Formula & Space group & System & Method & Remark & Result \\
\hline
wurtzite GaN & - & point defect Ru_i, total magnetic moment 0 μB for q = +2 and 1 μB for q = +1 & r²SCAN + one-dimensional multiphonon theory with HSE06 coupling & one charge is never the lowest (negative U); from an extrapolated curve; other routes probably dominate; such values missed their lab check badly, and real capture can be far faster & electron capture cross section by direct multiphonon emission at 300 K for the defect in charge state +2 1.6e-15 cm² \\
monoclinic HfO2 & - & point defect C_O, on O bonded to 3 Hf at 2.08 Å on average, magnetization 1 μB per cell at charge +1 and 0 μB per cell at charge 0, not the lowest-energy form at charge 0 & HISS + one-dimensional multiphonon theory with HSE06 coupling & it has rearranged away from the named sites; one charge is never the lowest (negative U); the carrier changes its orbital on the way; other routes probably dominate; depends on where the coupling is taken; such values missed their lab check badly, and real capture can be far faster & electron capture cross section by direct multiphonon emission at 300 K for the defect in charge state +1 1.1e-18 cm² \\
β-Si3N4 & P63/m & vacancy of Si, net spin 1 μB at charge -1 and 0 μB at charge -2 & DD-r²SCAN + one-dimensional multiphonon theory with HSE06 coupling & from an extrapolated curve; other routes probably dominate; such values missed their lab check badly, and real capture can be far faster & direct nonradiative multiphonon hole capture cross section at T = 300 K, initial charge state -2 2.5e-16 cm² \\
4H-SiC & P63mc & As on Si's site next to a vacancy of C, on the hexagonal site of C and the hexagonal site of Si, net spin 0 μB at charge +1 and 1 μB at charge 0 & r²SCAN + one-dimensional multiphonon theory with HSE06 coupling & the carrier changes its orbital on the way; from an extrapolated curve; other routes probably dominate; such values missed their lab check badly, and real capture can be far faster & electron capture cross section by direct multiphonon emission at 300 K for the defect in charge state +1 2.7e-15 cm² \\
InGaZnO4 & P2/m & vacancy of O next to a vacancy of Zn, with its cations ordered, on the O site with 2 Ga + 2 Zn neighbours at a mean 1.99 Å, net spin 0 μB at charge +2 and 1 μB at charge +1, in a metastable form at charge +1 & HISS + one-dimensional multiphonon theory with HSE06 coupling & one charge is never the lowest (negative U); from an extrapolated curve; other routes probably dominate; near or past the s-wave limit, so it only shows fast capture; such values missed their lab check badly, and real capture can be far faster & electron capture cross section by direct multiphonon emission at 300 K for the defect in charge state +2 3.1e-14 cm² \\